Calculated properties

Calculations on the (105) surface of Pb3Cu6ZnFe2S12 [I-4] with r²SCAN yield a surface energy σ of 0.3 J/m².
Calculations on Pd3 Se4 Y1(100) [Pm$\bar{3}$n, no. 223] with r²SCAN yield a surface energy σ of 0.7 J/m².
With r2SCAN+rVV10, we obtain for the (101) surface of Nd3TaO7 [Cmcm] a surface energy σ of 1.2 J/m².
With r²SCAN, we obtain for C1 Pb1 Tm3(310) [Pm$\bar{3}$m, no. 221] a surface energy σ of 1.4 J/m².
Calculations on Fe7 Ge1(116) [I4/mmm, no. 139] with r²SCAN yield a surface energy σ of 2.2 J/m².
With r²SCAN, we obtain for the (11-22) surface of Y5Ga3 [P63/mcm] a surface energy σ of 1.1 J/m².
With r²SCAN, we obtain for In3 S6 Sc1(001) [I4$_{1}$/amd, no. 141] a surface energy σ of 0.2 J/m².
With r²SCAN, we obtain for Bi4 Ca1 O9(110) [P2/c, no. 13] a surface energy σ of 0.6 J/m².
With r2SCAN+rVV10, we obtain for the (001) surface of Ba3Sn2O7 [I4/mmm] a surface energy σ of 0.7 J/m².
With r²SCAN, we obtain for Co1 Ga2 Mn1(101) [P4/mmm, no. 123] a surface energy σ of 1.6 J/m².
With r²SCAN, we obtain for Ba2 O6 Te1 Zn1(31$\bar{1}$) [C2/m, no. 12] a surface energy σ of 1.0 J/m².
Calculations on Ga4 Sb2 Sn1 Te1(211) [I$\bar{4}$2m, no. 121] with r2SCAN+rVV10 yield a surface energy σ of 0.7 J/m².